Computed values

[DFT (LDA)] Cr1 Mo2 N3 in Cmc21, +2.4% biaxial strain in the (001) plane, other dimensions held: density of states within about 0.4 eV of the Fermi level = 0.662 states/eV per atom